{"compound": "gas-phase dissociation BCl2(NHtBu) → BCl(NHtBu) + Cl", "method": "CCSD(T)//ωB97X-D3(BJ)", "remark": "not checked against measurements", "bond dissociation energy at 0 K [eV]": 5.09}
{"compound": "Zn substituting for Ru at the Σ3 (111)[1-10] symmetric tilt grain boundary in CsCl-type RuAl", "system": "areal solute density 1.62 atoms/nm²", "method": "DFT-PBEsol", "remark": "not checked against measurements", "segregation energy at the most favourable site relative to the corresponding bulk RuAl site, negative if bound [eV]": -0.22}
{"compound": "the reaction SiHCl3* → SiCl3* + H* on Si-terminated NbSi2(10-12) precovered with 3.9 CH3O per nm²", "system": "1.53 nm² cell", "method": "harmonic transition-state theory on r²SCAN+rVV10//rev-vdW-DF2", "remark": "the same calculation in rev-vdW-DF2 missed its lab check on clean surfaces' barriers; the saddle is mainly another motion than the bond's breaking; may be too fast, as any rise to the separated fragments isn't counted", "log10(reaction probability per collision from the gas) at 300 °C, site blocking by the layer ignored": -2.2}
{"compound": "pristine GaN(10-10)", "system": "surface Ga atom (bonded to 3 N, and to N of the adsorbate; level with the adsorbate-free surface's top heavy atom; Ga-N 1.92 to 1.96 Å, Ga-adsorbate N 1.96 Å) beside intact adsorbed Ti(NMe2)4, θ = 1.01 nm⁻²", "method": "PBEsol ΔSCF on r²SCAN+rVV10 geometries", "remark": "its lab check passed, but had no case like this; partly dissociated, with a bond stretched by over 18%; its calibration, in a metal, may not carry over", "Ga 2p3/2 BE (vs. E_vac of the adsorbate-free surface, one-point calibration to experiment) [eV]": 1121.83}
{"compound": "amorphous Al2O3 between Mo(110) electrodes with 6.2 more O per nm²", "system": "interstitial O (1.1 Å outside the electrode's outer plane; nearest its centre are O at 0.0 Å, Al at 1.9 Å and Mo at 2.1 Å) in a stack", "method": "PBEsol on r²SCAN geometries", "remark": "atoms' shifts narrowly missed their lab check; one small model of the interface; the stack has a lower, rebuilt form", "initial-state shift in the 2p binding energy of one aluminum atom caused by the defect centered 1.9 Å away [eV]": 0.09, "initial-state Mo 3d core-level shift (CLS) in binding energy due to the defect for a single atom at 2.1 Å from its centre (lower in value of 2 inequivalent sites there) [eV]": 0.06, "defect-induced initial-state Mo 3d binding-energy shift for one atom 2.1 Å from the defect center (higher-valued of 2 site types at that distance) [eV]": 0.14, "initial-state shift in the 3d binding energy of one molybdenum atom caused by the defect centered 2.2 Å away [eV]": 0.19, "initial-state shift in the 1s binding energy of one oxygen atom caused by the defect centered 2.5 Å away [eV]": 0.10, "initial-state shift in the 1s binding energy of one oxygen atom caused by the defect centered 2.6 Å away [eV]": -0.09}
{"compound": "amorphous oxide with a metal composition of In:Ga:Zn = 2:1:1", "system": "O atom (neighbours Zn at 2.01 Å (which has 4 O), In at 2.15 Å (6 O), In at 2.16 Å (6 O), In at 2.18 Å (5 O); 2.27 Å from the defect) at an O vacancy holding one H (charge +1; as H on metal; the missing O was bonded to 3 In and 1 Zn; nearest metals In at 2.0 Å, Zn at 2.0 Å, In at 2.3 Å, In at 2.4 Å and Ga at 3.2 Å)", "method": "DFT-r2SCAN", "remark": "such values missed their lab check; a learned potential made the glass", "¹⁷O NMR quadrupolar coupling parameter C_Q [MHz]": -2.57, "ηQ": 0.11}
{"compound": "zinc and titanium co-doped Al0.75Sc0.25N, rocksalt phase, at 8.33% and 8.33% of the cation sites, respectively", "system": "no applied stress, one SQS realization with cell contents Al28Sc12Ti4Zn4N48", "method": "HSE06 on r²SCAN+rVV10 geometries", "remark": "this method missed its lab check", "computed bandgap energy (counting any defect levels) [eV]": 1.26}
{"compound": "amorphous indium-zinc oxide (1:2 In:Zn)", "system": "Zn atom (bonded to 3 O; to 4 O without the defect; 2.50 Å from the defect) at an O vacancy with one H 4.2 Å away (charge -1; as H on metal; the missing O was bonded to 2 In and 2 Zn; the metals nearest to the vacant site are In at 1.6 Å, Zn at 2.0 Å, Zn at 2.5 Å, In at 3.1 Å and Zn at 3.3 Å)", "method": "LAK on r²SCAN geometries", "remark": "such values missed their lab check; a learned potential made the glass; it may ionize in a larger cell; metals trap two of the electrons, and in HSE06 such forms are almost never as stable as charge +1", "C_Q(⁶⁷Zn) [MHz]": 41.3}
{"compound": "Ni(CH2CHCH2)Cp adsorbed on Ni/Si-terminated NiSi(111) precovered with 2.6 H per nm²", "system": "1.16 nm² cell", "method": "r²SCAN+rVV10//rev-vdW-DF2", "remark": "the same calculation in rev-vdW-DF2 missed its lab check on clean surfaces", "ΔEf (ref. gaseous Ni(C3H5)(C5H5)) [eV]": -1.34, "change in adsorption energy relative to the clean surface (positive = weaker binding) [eV]": 0.81}
{"compound": "hexagonal AlTa2C", "space_group": "P63/mmc", "system": "substitutional beryllium impurity at the tantalum site", "method": "PBEsol on r²SCAN geometries", "remark": "not checked against measurements", "solution energy of Be relative to bulk Be and bulk Ta [eV]": 2.38}
{"compound": "monoclinic Al7InN8", "space_group": "Cm", "system": "interstitial gold, ordered alloy", "method": "DD-RSH-CAM", "minimum Au–N interatomic distance in charge state +4 [angstrom]": 2.11, "minimum Au–N interatomic distance in charge state +1 [angstrom]": 1.99, "minimum Au–N interatomic distance in charge state -1 [angstrom]": 2.06}
{"compound": "amorphous InGaZnO4 (cooled at 270 K/ps)", "system": "O atom (neighbours Zn at 1.97 Å (which has 4 O), In at 2.07 Å (5 O), Zn at 2.07 Å (4 O), In at 2.20 Å (5 O)), defect-free, quenched sample 5, 1 eV broadening, energy scale calibrated to ZnO's measured peak", "method": "LAK with a full core hole on r²SCAN geometries", "remark": "such values missed their lab check; a learned potential made the glass", "oxygen K-edge XAS onset (0.25 Mb cross-section threshold) [eV]": 531.83, "spectral centroid Ec of the oxygen K-edge absorption in the range 528 to 548 eV [eV]": 538.34, "O K-edge XANES peak energy (peak 1 of 3) [eV]": 533.5, "O K-edge absorption peak energy (2nd of 3 peaks) [eV]": 536.4, "O K-edge absorption peak energy (3rd of 3 peaks) [eV]": 543.6}